tetragonal Ge3SrZn in I4mm, #107 by DFT-r2SCAN → resistivity times mean free path along worst axis 72.1 ×10⁻¹⁶ Ω m²
Nb6RuPt in Pm-3 by DFT-r2SCAN → permittivity at 633 nm (ε1) -9.1, permittivity at 633 nm (ε2) 39
orthorhombic FGdO4S in Pnma, #62 by DFT-HSE06 → calculated band gap 7.92 eV
cubic Mg2NNa2O9P3 in P213, #198 by DFT-r2SCAN → calculated band gap 6.01 eV
tetragonal Bi2Sr3 in I-42d, #122 by r2SCAN+rVV10 → calculated band gap 0.07 eV
BaIn4 in I4/mmm by DFT-r2SCAN → electrons per atom (filled shells, Ba 5p) 6.0, band centre from the Fermi level (filled shells, Ba 5p) -14.39 eV, electrons per atom (filled shells, In 5s) 1.1, band centre from the Fermi level (filled shells, In 5s) -5.75 eV, electrons per atom (filled shells, In 5p) 2.2, band centre from the Fermi level (filled shells, In 5p) -2.92 eV
hexagonal BaSnZn in P-6m2, #187 by DFT-r2SCAN → permittivity at 633 nm (ε1) -0.76, permittivity at 633 nm (ε2) 9.9
hexagonal Al3CaPt2 in P6/mmm, #191 by DFT-r2SCAN → states at the Fermi level 0.41 per eV per atom